Calculated properties

Calculations on a (010)-oriented surface of Mg2ZnO3 in Ama2 (11.9 Å thick film) with r²SCAN yield an EA of 3.22 eV.
Calculations on a (110)-oriented surface of Sn2Zr3Se8 in C2/m (13.3 Å thick film) with HSE yield an EA of 4.30 eV.
Calculations on a (0001)-oriented surface of Cs2ThI6 in P-3m1 (20.5 Å thick film) with r²SCAN yield an EA of 2.65 eV.
With r²SCAN, we obtain for the (100) surface of InGa3Al2P6 in C2 (17.6 Å film) an EA of 4.26 eV.
Calculations on a (110)-oriented surface of Cd2ZnSSe2 in Cmc2_1 (12.4 Å thick film) with HISS yield an EA of 4.22 eV.
With HSE, we obtain for a (100)-oriented surface of SrCoRuGe2 in I-4m2 (8.2 Å thick film) an EA of 3.83 eV.
Calculations on a (311)-oriented surface of calcium fluoride in Fm-3m (8.2 Å thick film) with HSEsol yield an EA of 1.13 eV.
Calculations on a two-dimensional crystal of CoTeI in P2_1/m (1 ML) with DFT-LDA yield an EA of 4.46 eV.
With optB88-vdW, we obtain for a (11-20)-oriented surface of HgGa4P4Se in R3m (7.8 Å thick film) an EA of 4.06 eV.
With HSE, we obtain for the (100) surface of Na4GaI5 in C2/m (6.6 Å film) an EA of 2.31 eV.
Calculations on a neutral Se vacancy (site 2 of 3) in a sheet of In2Ga2Se3Te (32-atom cell) with r²SCAN (remark: doubtful) yield an EA of 4.50 eV.
With GGA-PBEsol, we obtain for a (010)-oriented surface of CsK2Br3 in Immm (13.7 Å thick film) an EA of 1.52 eV.
Calculations on a (010)-oriented surface of Pb3SeTe2 in C2/c (6.7 Å thick film) with mBEEF yield an EA of 4.54 eV.
Calculations on a (010)-oriented surface of strontium iron niobate in P2_1/c (11.1 Å thick film) with HISS (remark: not the ground state) yield an EA of 3.32 eV.
With GGA-PBEsol, we obtain for a (010)-oriented surface of BiGaSe3 in P2_1/m (11.7 Å thick film) an EA of 4.24 eV.
With GGA-PBEsol, we obtain for a two-dimensional crystal of Ag2HfCl6 an EA of 4.25 eV.
Calculations on a (110)-oriented surface of KPbF2Br in Cmcm (10.8 Å thick film) with HSE yield an EA of 1.09 eV.
With HSE, we obtain for neutral antisite Te on the W sublattice (12-fold site) in a sheet of WSTe (cell size N_atoms = 36) an EA of 4.49 eV.
With HSE, we obtain for the (11-20) surface of Mg2Cd3SeTe4 in R3m (9.0 Å film) an EA of 3.60 eV.
Calculations on a (110)-oriented surface of CuSbTe in Pnma (8.2 Å thick film) with GGA-PBEsol yield an EA of 4.27 eV.
Calculations on the (11-20) surface of LiN3 in R-3m (6.5 Å film) with r²SCAN yield an EA of 1.98 eV.
Calculations on a two-dimensional crystal of SnPt2Se6 in P-31m (1 ML) with r2SCAN+D3(BJ) yield an EA of 4.28 eV.
With WC, we obtain for a (11-20)-oriented surface of ordered Ba0.5Sr0.5Se0.5Te0.5 in R3m (7.0 Å thick film) an EA of 2.59 eV.
Calculations on a two-dimensional crystal of Ge3AsP2 in C2/m (1 ML) with rVV10 yield an EA of 4.10 eV.